First-principles data

ZnMgNa4Si2O8 (space group P1, no. 1); PBE; volume 13.1 Å³/atom
Sn4Ge5Si5 (space group P1, no. 1), neutral Li interstitial defect, 28 atoms per supercell; LDA (remark: doubtful); density of states within about 0.4 eV of the Fermi level 0.161 states/eV per atom